First-principles data

[AMSET without the carriers' screening of phonons (r2SCAN's bands fitted to HSE06's, with spin-orbit coupling)] CdMgSe4 [P2_1/c, monoclinic], temperature: 600, bands: hse06, carriers: holes, doping: 19: mobility of holes at 600 K by AMSET = 18 cm²/(V s), mobility of holes at 600 K by AMSET along the second-best axis = 19 cm²/(V s), share of polar phonons in the pure crystal's scattering of holes at 600 K = 99 %, rate at which polar phonons scatter holes in the pure crystal at 600 K = 179.3 per ps, mobility with 10¹⁹ holes per cm³ at 600 K by AMSET = 16 cm²/(V s), conductivity with 10¹⁹ holes per cm³ at 600 K by AMSET = 26 S/cm
[AMSET without the carriers' screening of phonons (r2SCAN's bands fitted to HSE06's, with spin-orbit coupling)] BiBa3N [R-3m, rhombohedral], temperature: 600, bands: hse06, carriers: holes, doping: 19: mobility of holes at 600 K by AMSET = 34 cm²/(V s), mobility of holes at 600 K by AMSET along the second-best axis = 40 cm²/(V s), share of polar phonons in the pure crystal's scattering of holes at 600 K = 99 %, rate at which polar phonons scatter holes in the pure crystal at 600 K = 165.5 per ps, mobility with 10¹⁹ holes per cm³ at 600 K by AMSET = 32 cm²/(V s), conductivity with 10¹⁹ holes per cm³ at 600 K by AMSET = 51 S/cm
[AMSET without the carriers' screening of phonons (r2SCAN's bands fitted to HSE06's, with spin-orbit coupling)] PtRh3Y3LaSbTe3 [R3m, rhombohedral], temperature: 600, bands: hse06, carriers: holes, doping: 19: mobility of holes at 600 K by AMSET = 249 cm²/(V s), mobility of holes at 600 K by AMSET along the second-best axis = 289 cm²/(V s), share of polar phonons in the pure crystal's scattering of holes at 600 K = 97 %, rate at which polar phonons scatter holes in the pure crystal at 600 K = 26.0 per ps, mobility with 10¹⁹ holes per cm³ at 600 K by AMSET = 182 cm²/(V s), conductivity with 10¹⁹ holes per cm³ at 600 K by AMSET = 292 S/cm
[AMSET without the carriers' screening of phonons (r2SCAN's bands fitted to HSE06's, with spin-orbit coupling)] digallium pentatelluride (Ga2Te5) [C2/m, monoclinic], temperature: 600, bands: hse06, carriers: holes, doping: 19: mobility of holes at 600 K by AMSET = 21 cm²/(V s), mobility of holes at 600 K by AMSET along the second-best axis = 19 cm²/(V s), share of polar phonons in the pure crystal's scattering of holes at 600 K = 91 %, rate at which polar phonons scatter holes in the pure crystal at 600 K = 149.7 per ps, mobility with 10¹⁹ holes per cm³ at 600 K by AMSET = 19 cm²/(V s), conductivity with 10¹⁹ holes per cm³ at 600 K by AMSET = 30 S/cm
[AMSET without the carriers' screening of phonons (r2SCAN's bands fitted to HSE06's, with spin-orbit coupling)] Cu2CdGeSe2S2 [C2]: mobility of holes at 600 K by AMSET = 31 cm²/(V s), peak power factor with holes at 600 K by AMSET = 28.1 μW/(cm K²), Seebeck coefficient with 10¹⁹ holes per cm³ at 600 K by AMSET = 431 μV/K, peak figure of merit with holes at 600 K for an assumed lattice = 0.82, mobility of holes at 600 K by AMSET along the second-best axis = 30 cm²/(V s), rate at which polar phonons scatter holes in the pure crystal at 600 K = 79.7 per ps
[AMSET without the carriers' screening of phonons (r2SCAN's bands fitted to HSE06's, with spin-orbit coupling)] beta-indium monoselenide [P6_3/mmc, hexagonal]: mobility of holes at 600 K by AMSET = 39 cm²/(V s), peak power factor with holes at 600 K by AMSET = 7.9 μW/(cm K²), Seebeck coefficient with 10¹⁹ holes per cm³ at 600 K by AMSET = 324 μV/K, peak figure of merit with holes at 600 K for an assumed lattice = 0.39, mobility of holes at 600 K by AMSET along the second-best axis = 10 cm²/(V s), rate at which polar phonons scatter holes in the pure crystal at 600 K = 115.0 per ps
[AMSET without the carriers' screening of phonons (r2SCAN's bands fitted to HSE06's, with spin-orbit coupling)] CoTaSi [F-43m, cubic], temperature: 600, bands: hse06, carriers: holes, doping: 19: mobility of holes at 600 K by AMSET = 42 cm²/(V s), mobility of holes at 600 K by AMSET along the second-best axis = 42 cm²/(V s), share of polar phonons in the pure crystal's scattering of holes at 600 K = 92 %, rate at which polar phonons scatter holes in the pure crystal at 600 K = 48.2 per ps, mobility with 10¹⁹ holes per cm³ at 600 K by AMSET = 36 cm²/(V s), conductivity with 10¹⁹ holes per cm³ at 600 K by AMSET = 57 S/cm
[AMSET without the carriers' screening of phonons (r2SCAN's bands fitted to HSE06's, with spin-orbit coupling)] Ba4Zn4Sn19 [I-43m], temperature: 600, bands: hse06, carriers: holes, doping: 19: mobility of holes at 600 K by AMSET = 15 cm²/(V s), mobility of holes at 600 K by AMSET along the second-best axis = 15 cm²/(V s), share of polar phonons in the pure crystal's scattering of holes at 600 K = 82 %, rate at which polar phonons scatter holes in the pure crystal at 600 K = 77.8 per ps, mobility with 10¹⁹ holes per cm³ at 600 K by AMSET = 14 cm²/(V s), conductivity with 10¹⁹ holes per cm³ at 600 K by AMSET = 54 S/cm
[AMSET without the carriers' screening of phonons (r2SCAN's bands fitted to HSE06's, with spin-orbit coupling)] Sn4ZnNa2Ge [Cc, monoclinic], temperature: 600, bands: hse06, carriers: holes, doping: 19: mobility of holes at 600 K by AMSET = 136 cm²/(V s), mobility of holes at 600 K by AMSET along the second-best axis = 129 cm²/(V s), share of polar phonons in the pure crystal's scattering of holes at 600 K = 88 %, rate at which polar phonons scatter holes in the pure crystal at 600 K = 26.9 per ps, mobility with 10¹⁹ holes per cm³ at 600 K by AMSET = 105 cm²/(V s), conductivity with 10¹⁹ holes per cm³ at 600 K by AMSET = 168 S/cm
[AMSET without the carriers' screening of phonons (r2SCAN's bands fitted to HSE06's, with spin-orbit coupling)] In2HgTe4 [R3, rhombohedral], temperature: 600, bands: hse06, carriers: holes, doping: 19: mobility of holes at 600 K by AMSET = 10 cm²/(V s), mobility of holes at 600 K by AMSET along the second-best axis = 7 cm²/(V s), share of polar phonons in the pure crystal's scattering of holes at 600 K = 92 %, rate at which polar phonons scatter holes in the pure crystal at 600 K = 188.1 per ps, mobility with 10¹⁹ holes per cm³ at 600 K by AMSET = 9 cm²/(V s), conductivity with 10¹⁹ holes per cm³ at 600 K by AMSET = 14 S/cm
[AMSET without the carriers' screening of phonons (r2SCAN's bands fitted to HSE06's, with spin-orbit coupling)] VCu2KTe4 [Ama2, orthorhombic], temperature: 600, bands: hse06, carriers: holes, doping: 19: mobility of holes at 600 K by AMSET = 9 cm²/(V s), mobility of holes at 600 K by AMSET along the second-best axis = 9 cm²/(V s), share of polar phonons in the pure crystal's scattering of holes at 600 K = 97 %, rate at which polar phonons scatter holes in the pure crystal at 600 K = 220.9 per ps, mobility with 10¹⁹ holes per cm³ at 600 K by AMSET = 8 cm²/(V s), conductivity with 10¹⁹ holes per cm³ at 600 K by AMSET = 14 S/cm
[AMSET without the carriers' screening of phonons (r2SCAN's bands fitted to HSE06's, with spin-orbit coupling)] In5RbTe8 [I-4m2, tetragonal], temperature: 600, bands: hse06, carriers: holes, doping: 19: mobility of holes at 600 K by AMSET = 4 cm²/(V s), mobility of holes at 600 K by AMSET along the second-best axis = 5 cm²/(V s), share of polar phonons in the pure crystal's scattering of holes at 600 K = 94 %, rate at which polar phonons scatter holes in the pure crystal at 600 K = 390.5 per ps, mobility with 10¹⁹ holes per cm³ at 600 K by AMSET = 3 cm²/(V s), conductivity with 10¹⁹ holes per cm³ at 600 K by AMSET = 5 S/cm
[AMSET, without screening, in r2SCAN with spin-orbit coupling] Cd2SbAs [P2_1/c, monoclinic], temperature: 600, carriers: holes, doping: 19: mobility of holes at 600 K by AMSET = 70 cm²/(V s), Seebeck coefficient with 10¹⁹ holes per cm³ at 600 K by AMSET = 127 μV/K, peak power factor with holes at 600 K by AMSET = 20.4 μW/(cm K²)
[AMSET without the carriers' screening of phonons (r2SCAN's bands fitted to HSE06's, with spin-orbit coupling)] ZnTl2SiTe4 [I-42m, tetragonal], temperature: 600, bands: hse06, carriers: holes, doping: 19: mobility of holes at 600 K by AMSET = 6 cm²/(V s), mobility of holes at 600 K by AMSET along the second-best axis = 7 cm²/(V s), share of polar phonons in the pure crystal's scattering of holes at 600 K = 97 %, rate at which polar phonons scatter holes in the pure crystal at 600 K = 370.3 per ps, mobility with 10¹⁹ holes per cm³ at 600 K by AMSET = 6 cm²/(V s), conductivity with 10¹⁹ holes per cm³ at 600 K by AMSET = 10 S/cm
[AMSET without the carriers' screening of phonons (r2SCAN's bands fitted to HSE06's, with spin-orbit coupling)] AuAlTe2 [I-42d], temperature: 600, bands: hse06, carriers: holes, doping: 19: mobility of holes at 600 K by AMSET = 41 cm²/(V s), mobility of holes at 600 K by AMSET along the second-best axis = 36 cm²/(V s), share of polar phonons in the pure crystal's scattering of holes at 600 K = 96 %, rate at which polar phonons scatter holes in the pure crystal at 600 K = 87.1 per ps, mobility with 10¹⁹ holes per cm³ at 600 K by AMSET = 34 cm²/(V s), conductivity with 10¹⁹ holes per cm³ at 600 K by AMSET = 54 S/cm
[AMSET without the carriers' screening of phonons (r2SCAN's bands fitted to HSE06's, with spin-orbit coupling)] stannite ZnCu2SiTe4, temperature: 600, bands: hse06, carriers: holes, doping: 19: mobility of holes at 600 K by AMSET = 122 cm²/(V s), mobility of holes at 600 K by AMSET along the second-best axis = 118 cm²/(V s), share of polar phonons in the pure crystal's scattering of holes at 600 K = 91 %, rate at which polar phonons scatter holes in the pure crystal at 600 K = 29.1 per ps, mobility with 10¹⁹ holes per cm³ at 600 K by AMSET = 87 cm²/(V s), conductivity with 10¹⁹ holes per cm³ at 600 K by AMSET = 139 S/cm